Calculated properties

HISS gives La2GaNiO6 (R-3, rhombohedral) (remark: doubtful: the run may have ended in a false, metastable or unconverged electronic or spin state) a density of states within about 0.2 eV of the Fermi level of 0.130 states/eV per atom and a spin polarisation near the Fermi level of 100 %.

DFT-HSE06 gives HfZr2Au (P4/mmm, tetragonal) a density of states within about 0.2 eV of the Fermi level of 0.568 states/eV per atom, a mean Fermi velocity of 3.337 10⁵ m/s, a shear modulus (Hill average) of 54.87 GPa, a Young's modulus (Hill average) of 142.1 GPa, an elastic constant C11 of 195.9 GPa and an elastic constant C12 of 55.09 GPa.

HSEsol+SOC predicts that Mo3In (Cmmm) has a density of states within about 0.2 eV of the Fermi level of 0.496 states/eV per atom and a mean Fermi velocity of 5.591 10⁵ m/s.

DFT-r2SCAN gives CaAl2SiSn (P3m1, trigonal) (same cell size and shape as SrAl2SiSn) a density of states within about 0.2 eV of the Fermi level of 0.159 states/eV per atom, a Drude plasma energy (mean over directions) of 2.074 eV, a Drude plasma energy (in the basal plane) of 2.409 eV, a Drude plasma energy (along c) of 1.139 eV, a resistivity times mean free path, ρλ (mean over directions) of 60.41 10⁻¹⁶ Ω m² and a resistivity times mean free path, ρλ (in the basal plane) of 46.93 10⁻¹⁶ Ω m².

DFT-r2SCAN predicts that In3AlN3As (Cm) (on the lattice of Ga3AlN3As) has a density of states within about 0.2 eV of the Fermi level of 0.076 states/eV per atom.

DFT-HSE06 gives ScZrAl4 (F-43m, cubic) a density of states within about 0.2 eV of the Fermi level of 0.289 states/eV per atom.

MS2 gives BaCaZnAu2 (I-4m2, tetragonal) a density of states within about 0.2 eV of the Fermi level of 0.591 states/eV per atom.

r2SCAN+SOC gives Hf3AgCu2 (P4/mmm) a density of states within about 0.2 eV of the Fermi level of 1.279 states/eV per atom.

DFT-r2SCAN predicts that MgPtPdSi (Pmmm, orthorhombic) has a density of states within about 0.2 eV of the Fermi level of 0.389 states/eV per atom, a mean Fermi velocity of 7.299 10⁵ m/s, a Drude plasma energy (mean over directions) of 6.973 eV and a resistivity times mean free path, ρλ (mean over directions) of 9.414 10⁻¹⁶ Ω m².

DFT-HSE06 predicts that ScAgGaSn (Pmmm, orthorhombic) has a density of states within about 0.2 eV of the Fermi level of 0.305 states/eV per atom, a mean Fermi velocity of 8.500 10⁵ m/s, a shear modulus (Hill average) of 38.26 GPa, a Young's modulus (Hill average) of 98.99 GPa, a Poisson's ratio (Hill average) of 0.294 and a longitudinal speed of sound in a polycrystal of 4.259 km/s.

BEEF-vdW predicts that W2IrNi (Pmm2, orthorhombic) (uniaxial [100] strain of +3%, laterally clamped) has a density of states within about 0.2 eV of the Fermi level of 0.692 states/eV per atom, a mean Fermi velocity of 4.000 10⁵ m/s, an energy relative to the unstrained cell of 19.38 meV/atom and a uniaxial stress, positive in tension of 13.92 GPa.

M06-SX gives PtPdAgAl (P4mm) a density of states within about 0.2 eV of the Fermi level of 0.182 states/eV per atom and a mean Fermi velocity of 13.80 10⁵ m/s.

DFT-PBEsol gives Ta2Mo3 (R-3m, rhombohedral) a density of states within about 0.2 eV of the Fermi level of 0.484 states/eV per atom, a shear modulus (Hill average) of 107.2 GPa, a Young's modulus (Hill average) of 281.8 GPa, an elastic constant C11 of 394.7 GPa, an elastic constant C12 of 176.7 GPa and an elastic constant C13 of 196.9 GPa.

r2SCAN+D3(BJ) gives Pt4Au (I4/m) a density of states within about 0.2 eV of the Fermi level of 1.300 states/eV per atom.

DFT-PBEsol gives Ta2HfAsP2 (Amm2, orthorhombic) (same cell size and shape as Ta2NbAsP2) a density of states within about 0.2 eV of the Fermi level of 0.649 states/eV per atom, a Drude plasma energy (mean over directions) of 3.192 eV and a resistivity times mean free path, ρλ (mean over directions) of 16.26 10⁻¹⁶ Ω m².

r2SCAN+SOC gives Sr2Ge3Al (P-6m2, hexagonal) (remark: doubtful) a density of states within about 0.2 eV of the Fermi level of 0.408 states/eV per atom.

DFT-r2SCAN gives W2Ru5Al (Amm2, orthorhombic) a density of states within about 0.2 eV of the Fermi level of 0.750 states/eV per atom.

DFT-HSE06 gives TaNb (Cmme, orthorhombic) (same cell size and shape as TaW) a density of states within about 0.2 eV of the Fermi level of 1.092 states/eV per atom and a mean Fermi velocity of 5.310 10⁵ m/s.

DFT-r2SCAN gives MgLaIr2Ge2 (P-3m1, trigonal) a density of states within about 0.2 eV of the Fermi level of 0.464 states/eV per atom, a Drude plasma energy (mean over directions) of 4.600 eV, a Drude plasma energy (in the basal plane) of 4.882 eV, a Drude plasma energy (along c) of 3.975 eV, a resistivity times mean free path, ρλ (mean over directions) of 13.83 10⁻¹⁶ Ω m² and a resistivity times mean free path, ρλ (in the basal plane) of 12.89 10⁻¹⁶ Ω m².

DFT-r2SCAN predicts that Sr2Pt2In (Immm, orthorhombic) has a density of states within about 0.2 eV of the Fermi level of 0.521 states/eV per atom, a Drude plasma energy (mean over directions) of 3.984 eV and a resistivity times mean free path, ρλ (mean over directions) of 18.91 10⁻¹⁶ Ω m².

LDA (VWN) predicts that CaZn2 (Fd-3m) has a density of states within about 0.2 eV of the Fermi level of 0.559 states/eV per atom.

r2SCAN+rVV10 predicts that Pd2GeSi (Pmc2_1, orthorhombic) (same cell size and shape as Ni2GeSi) has a density of states within about 0.2 eV of the Fermi level of 0.174 states/eV per atom.

DFT (LDA) predicts that HfTiZnGa (I-4m2, tetragonal) has a density of states within about 0.2 eV of the Fermi level of 0.762 states/eV per atom and a mean Fermi velocity of 3.526 10⁵ m/s.

DFT-r2SCAN gives SrPdAuSi2 (I-4m2, tetragonal) (uniaxial strain ε = -1.2% along [110]) a density of states within about 0.2 eV of the Fermi level of 0.419 states/eV per atom, an energy relative to the unstrained cell of 0.783 meV/atom and a uniaxial stress, positive in tension of -1.079 GPa.